1. triclinic Y₈AlSi₂O₁₆(AsO₄) [P1, no. 1], (100) facet: r²SCAN surface energy 1.23 J/m2
2. orthorhombic RhSbTe(101) surface [Pnma, no. 62]: r²SCAN surface energy 0.74 J/m2
3. monoclinic LiCa₇Mg₁₆F₄₈(001) surface [P2, no. 3]: r²SCAN surface energy 0.74 J/m2
4. triclinic GdIn₆GaSe₂₀(102̄) surface [P1, no. 1]: r²SCAN+rVV10 surface energy 0.20 J/m2
5. KNa7(C2O4)4 [P1], (001) surface: r²SCAN+rVV10 surface energy 0.37 J/m2
6. cubic FeRh₃(110) surface [Pm3̄m, no. 221]: r²SCAN surface energy 2.41 J/m2
7. orthorhombic NbGaGe(010) surface [Fdd2, no. 43]: r²SCAN surface energy 1.83 J/m2
8. trigonal BSF(0001) surface [P3̄m1, no. 164]: r²SCAN+rVV10 surface energy 0.11 J/m2
9. CdSb2O6 [P42/mnm], (001) surface: r²SCAN surface energy 1.28 J/m2
10. Ga28As6P21N [R3], (10-10) surface: r²SCAN (remark: may be polar) surface energy 1.08 J/m2
11. rhombohedral PbMg₈Si₇F₄₈(101̄1) surface [R3̄, no. 148]: r²SCAN (remark: perhaps lowered by a distortion) surface energy 1.14 J/m2
12. trigonal MgAs₂O₆(101̄1) surface [P3̄1m, no. 162]: GGA-PBEsol surface energy 0.97 J/m2
13. hexagonal Ni₃AuN(101̄2) surface [P6₃/mmc, no. 194], spin polarisation off: r²SCAN surface energy 1.54 J/m2
14. hexagonal Pt₂Ge(112̄2) surface [P6₃/mmc, no. 194]: r²SCAN (remark: perhaps lowered by a distortion) surface energy 1.34 J/m2
15. triclinic CdZn₃In₂Al₂As₄S₄(201̄) surface [P1, no. 1]: LDA surface energy 0.58 J/m2
16. triclinic Ba₂PdH₄(110) surface [P1, no. 1]: r²SCAN+rVV10 (remark: may be polar) surface energy 0.74 J/m2